Computed values

[ωB97M-V//r2SCAN+rVV10] LaF3(0001), reaction La* + 3 F* + 3 Hdmae(g) → La vacancy + La(dmae)3(g) + 3 HF(g) (dmae = 2-dimethylaminoethoxide) at a top La atom (originally bonded to 9 F), 1.33 nm² cell (remark: r2SCAN+rVV10 missed its lab check on which materials etch): overall reaction energy per atom removed = 6.98 eV
[rev-vdW-DF2//r2SCAN+rVV10] (111) BaF₂, reaction Ba* + 2 F* + 2 HCOOH(g) → Ba vacancy + Ba(HCOO)2(g) + 2 HF(g) at a top Ba atom (originally bonded to 7 F), 1.48 nm² surface cell (remark: r2SCAN+rVV10 missed its lab check on which materials etch): overall reaction energy per atom removed = 5.23 eV
[rev-vdW-DF2//r2SCAN+rVV10] HfF₄ (bulk) (C2/c), etch reaction HfF4(s) + 3 NH3(g) → HfF(NH2)3(g) + 3 HF(g) (remark: only r2SCAN+rVV10 has a lab check's verdict): overall reaction energy per atom removed = 5.52 eV
[rev-vdW-DF2//r2SCAN+rVV10] GaF₃ (bulk) (R-3c), etch reaction GaF3(s) + 3 Hdmae(g) → Ga(dmae)3(g) + 3 HF(g) (dmae = 2-dimethylaminoethoxide) (remark: only r2SCAN+rVV10 has a lab check's verdict): overall reaction energy per atom removed = 1.60 eV
[rev-vdW-DF2//r2SCAN+rVV10] MgCl₂ (bulk) (R-3m), etch reaction MgCl2(s) + Htfac(g) → MgCl(tfac)(g) + HCl(g) (tfac = trifluoroacetylacetonate) (remark: only r2SCAN+rVV10 has a lab check's verdict): overall reaction energy per atom removed = 1.82 eV
[rev-vdW-DF2//r2SCAN+rVV10] (101̄0) LaCl₃, reaction La* + 3 Cl* + 3 CF3COOH(g) → La vacancy + La(CF3COO)3(g) + 3 HCl(g) at a top La atom (originally bonded to 8 Cl), 1.96 nm² surface cell (remark: r2SCAN+rVV10 missed its lab check on which materials etch): overall reaction energy per atom removed = 3.96 eV
[RPBE//r2SCAN+rVV10] amorphous-state HfOF₂, reaction Hf* + 4 F* + 2 H2(g) → Hf vacancy + HfH2F2(g) + 2 HF(g) at a top Hf atom (originally bonded to 6 F), 1.39 nm² surface cell (remark: r2SCAN+rVV10 missed its lab check on which materials etch; one site of one small amorphous model): overall reaction energy per atom removed = 4.93 eV
[HSE06-D3(BJ)//r2SCAN+rVV10] ScF₃(100) at its fivefold site, reaction Sc* + 3 F* + CH3COOH(g) → Sc vacancy + ScF2(CH3COO)(g) + HF(g) at a top Sc atom (originally bonded to 5 F), 1.62 nm² surface cell (remark: r2SCAN+rVV10 missed its lab check on which materials etch; includes a rearrangement of the surface; the vacancy's form may be peculiar to r2SCAN+rVV10): overall reaction energy per atom removed = 5.36 eV